| Formula | Space group | Case | Theory | Remark | Result |
|---|---|---|---|---|---|
| Ge3Si5 | Pmm2 | - | AM05 | without LO-TO splitting | ω_max(Γ) 486 cm-1 |
| MgCdSe₂ | P3m1 | lattice parameters set to MgZnSe₂ values | PBEsol0 | - | computed electronic band gap 3.13 eV |
| Ti₃S₅Te | - | sheet | GGA-PBE | doubtful | electron work function 5.32 eV |
| Sc₂YN₃ | P3̄m1 | - | GGA-PBEsol | - | computed electronic band gap 0.00 eV |
| NaAlTe2 | I4/mcm | - | HSE06@PBE | - | computed electronic band gap 1.90 eV |
| Na₃AsS₄ | P4̄3m | - | GGA-PBEsol | - | mass density 1.421 g/cm^3; average nearest-neighbor distance 2.412 Å; cell parameter a 6.826 Å; average of the 4 shortest interatomic distances from the As site 2.182 Å |
| WMoTe4 | - | sheet, -1% biaxial strain in its plane | GGA-PBEsol | - | average nearest-neighbor distance 2.702 Å; out-of-plane distance between the outermost atoms 3.646 Å; shortest bond length from Te to its first coordination sphere 2.701 Å; longest Te–neighbour distance in the first coordination sphere 2.707 Å |
| Fe₂Rh₈As₃P₂ | R3̄m | - | GGA-PBE | - | highest spin magnetic moment among all atomic sites 1.630 Bohr magnetons |
| SiGe₉ | Imm2 | - | SevenNet-l3i5 (machine-learned potential) | - | bulk modulus K 65 GPa |
| NiAs-type NiTe | P6₃/mmc | (0001) plane strained biaxially by -1% | SevenNet-l3i5 (machine-learned potential) | - | wavenumber of the lowest-lying optical phonon at the Brillouin zone centre (negative if imaginary) 33.31 cm-1 |
| YGaN₂ | Pmc2₁ | - | PET-OMat-S (machine-learned potential) | - | ΔEf -0.96 eV atom⁻¹ |
| Ti₃Hf₂C₂N₃ | I4/mmm | (001) plane strained biaxially by +2.4% | PET-OMat-S (machine-learned potential) | - | cell volume per atom 11.3 Å3/atom |